First-principles data

formula  space group  case  theory  remark  result
Mo-Pt-Cu compound MoPt2Cu  P4/mmm  substitutional Nb impurity at the Mo site, substitution level 1/8  r2SCAN+SOC  -  electronic DOS in a window of about ±0.4 eV centered on the Fermi energy 0.559 states/eV per atom
W-Cr compound WCr2  I4/mmm  (0 0 1) face, 8.8 Å thick  PET-OMat-S (machine-learned potential)  -  surface energy 3.13 J/m²
Mg-Zn-Ga compound Mg2ZnGa9  P4/mmm  -  HSE06  -  electronic DOS in a window of about ±0.4 eV centered on the Fermi energy 0.319 states/eV per atom
aluminum orthoniobate  P2/c  -  MACE-MPA-0+D3(BJ) (machine-learned potential)  -  isotropic shear modulus μ (Hill approximation) 80.41 GPa; aggregate Young's modulus Y (VRH) 211.4 GPa; ν_VRH 0.315; vL (polycrystal) 7.750 km/s; polycrystalline transverse sound velocity 4.029 km/s; θD^el 617.5 K
CsKNa2SeTe  P4mm  -  HSE06  doubtful: it includes the strain energy of another functional's geometry  energy of mixing ΔE_mix (reference states: K2Na2SeTe and Cs2Na2SeTe, both in space group P4mm) 6.687 meV atom⁻¹
Ir-Rh-In compound IrRhIn2  Fm-3m  -  PBEsol  -  computed bandgap energy 0.00 eV
Zn3SSe2  Cc  (010) surface, 11.8 Å film  HISS  -  computed bandgap energy 3.36 eV
barium scandium copper telluride (BaScCuTe3)  P2_1/m  (0 1 0) face, 8.5 Å thick  AM05  -  ionisation energy 4.53 eV
lead tin sulfide (PbSn4S5)  I4  (1 0 0) face, 18.3 Å thick  LDA  -  ionisation energy 4.77 eV
hafnium telluride (Hf5Te4)  I4/m  substitutional Na impurity at the Hf site (12-fold site), substitution level 1/15  vdW-DF3-opt2  doubtful: it includes the strain energy of another functional's geometry  energy of substitution 1.66 eV
Fe2Co3Ni2  C2/m  (100) surface, 11.5 Å film  PBEsol  -  surface energy 2.93 J/m²
beta′-Mg9Si5  -  substitutional Au impurity at the Si site (site 3 of 3), substitution level 1/10  r2SCAN  -  electronic DOS in a window of about ±0.4 eV centered on the Fermi energy 0.223 states/eV per atom